{"compound": "niobium diarsenide (NbAs2)", "space_group": "C2/m", "method": "r2SCAN", "Nb 4d partial density of states at the Fermi level per eV per Nb atom": 0.12, "As 4s partial density of states at the Fermi level per eV per As atom": 0.003, "As 4p partial density of states at the Fermi level per eV per As atom": 0.036}
{"compound": "IrSrSi3", "space_group": "I4mm", "method": "r2SCAN", "formation enthalpy [eV/atom]": -0.65}
{"compound": "La5NbN6", "space_group": "C2/m", "method": "r2SCAN", "number of electrons in occupied 2p states per N atom": 4.0, "occupied N 2p band center relative to the Fermi level [eV]": -3.11}
{"compound": "NaCuF4", "space_group": "P21/c", "method": "r2SCAN", "average volume per atom [Å^3/atom]": 12.2}